Simulation summary

Within LDA, V4TiC5 [R-3m, #166] (at a pressure of 6 GPa) is found to have a density of states within about 0.2 eV of the Fermi level of 0.423 states/eV per atom.

Au2Pd4Sn3 [P-1] was studied in r2SCAN, where its density of states within about 0.2 eV of the Fermi level equals 0.385 states/eV per atom.

Within r2SCAN, Li5NI2 [Immm, #71] is found to have an electron effective mass of 0.44 m_e.

BeMnS2 [I-42d] (at 4.5 GPa) was studied in HSE06, where its onset of strong absorption (10 per μm) equals 4.169 eV, its reflectance at 589 nm equals 16.91 %, its refractive index at 589 nm equals 2.397, its extinction coefficient at 589 nm equals 0.000, its refractive index at 193 nm equals 2.816 and its extinction coefficient at 193 nm equals 0.683.

Mn5PtPdNi3 [Amm2, #38] was studied in HSE06 (remark: doubtful: it includes the strain energy of another functional's geometry), where its formation energy equals -0.46 eV/atom.

W3SnSe8 [P-6m2, #187] was studied in GFN1-xTB (tight binding) (remark: doubtful: it relaxed to a cell whose proportions differ from the given one's by over 8%), where its volume equals 19.0 Å³/atom.

Within rVV10, C6H8P2O4S [P2_1/m, #11] is found to have a volume of 12.7 Å³/atom.

MgTa2S4 [Pnnm] was studied in MN15, where its theoretical band gap equals 2.34 eV.